First-principles data

Compound, Space group, Functional, Result
S2Se6Sn3W, P2/m, rev-vdW-DF2, ρ 6.107 g/cm³; average distance from each atom to its closest neighbor 2.592 Å; unit-cell parameter a 5.867 Å; lattice parameter b 3.703 Å; c 13.49 Å; angle β between the conventional lattice vectors a and c 90.61 °
BaAs, P63/mmc, r²SCAN, ρ 4.954 g/cm³; average distance from each atom to its closest neighbor 3.211 Å; unit-cell parameter a 5.179 Å; c 6.124 Å; mean bond length between the As site and its 8 nearest neighbours 3.285 Å
Cu2CdHfSe4, P1, r²SCAN, ρ 6.201 g/cm³; average distance from each atom to its closest neighbor 2.439 Å; unit-cell parameter a 7.073 Å; lattice parameter b 7.137 Å; c 8.194 Å
HfO4Pt, Cmmm, GGA-PBEsol, ρ 10.43 g/cm³; average distance from each atom to its closest neighbor 2.011 Å; unit-cell parameter a 6.572 Å; lattice parameter b 6.637 Å; c 3.194 Å; mean bond length between the Hf site and its 6 nearest neighbours 2.066 Å
Nb6SiW, Pm-3, r²SCAN, ρ 9.310 g/cm³; average distance from each atom to its closest neighbor 2.633 Å; unit-cell parameter a 5.158 Å; mean bond length between the Nb site and its 14 nearest neighbours 2.997 Å
Ag7Cd, Fm-3m, r²SCAN, ρ 10.23 g/cm³; average distance from each atom to its closest neighbor 2.919 Å; unit-cell parameter a 8.257 Å; mean bond length between the Cd site and its 12 nearest neighbours 2.919 Å
MoPtTa2, P4/mmm, r²SCAN, ρ 16.29 g/cm³; average distance from each atom to its closest neighbor 2.775 Å; unit-cell parameter a 3.277 Å; c 6.201 Å; mean bond length between the Ta site and its 14 nearest neighbours 2.972 Å
Al2Fe3Mn, P-3m1, r²SCAN, ρ 6.113 g/cm³; average distance from each atom to its closest neighbor 2.503 Å; unit-cell parameter a 4.141 Å; c 10.12 Å; mean bond length between the Fe site and its 8 nearest neighbours 2.534 Å